First-principles data

Compound & Space group & Functional & Result \\
\hline
MgCo$_2$Al$_3$ & P4/mmm & r2SCAN & energy of formation -0.32 eV/atom \\
Ni$_6$Ga$_2$B & Fm$\bar{3}$m & r2SCAN & electrons per atom (filled shells, Ni 3d) 8.8; band centre from the Fermi level (filled shells, Ni 3d) -2.35 eV; electrons per atom (filled shells, Ga 4s) 1.3; band centre from the Fermi level (filled shells, Ga 4s) -7.58 eV; electrons per atom (filled shells, Ga 4p) 2.4; band centre from the Fermi level (filled shells, Ga 4p) -4.41 eV \\
Li$_3$SnSiO$_4$(BO$_3$) & P2$_1$/m & r²SCAN+SOC & valence spin splitting 0.00 meV; valence spin splitting coefficient α 0.00 eV Å; conduction spin splitting 0.00 meV; conduction spin splitting coefficient α 0.00 eV Å \\
C$_{13}$H$_{19}$ClO$_3$ & P2$_1$ & r²SCAN+rVV10 & electrons per atom (filled shells, Cl 3p) 5.1; band centre from the valence band top (filled shells, Cl 3p) -2.72 eV \\
BaPtZn$_2$Ga & Imm2 & r2SCAN & width of hyperbolic range 0.00 eV; mean interband ε2 from 800 to 2500 nm 42 \\
SnGeO$_3$ & C2/c & r2SCAN & electron mass (at 6° from the normal to the bc plane) 0.33 m_e; electron mass (at 6° from c) 0.38 m_e; electron mass (along b) 0.57 m_e \\
BaHfOS2 & P4/mmm & r2SCAN & field gradient Vzz (S) -4.79 ×10²¹ V/m²; field gradient's asymmetry (S) 0.41; quadrupole coupling size (S) 8.04 MHz; highest NQR line (S) 4.13 MHz \\
CrCoNi$_6$ & Amm2 & r2SCAN & states at the Fermi level 1.00 per eV per atom \\